Calculated properties

Mg2YRu2 (I4/mmm) / HSE / net magnetization: 0.48 Bohr magnetons per atom
CsCl-type FeAl / HSEsol / net magnetization: 0.43 Bohr magnetons per atom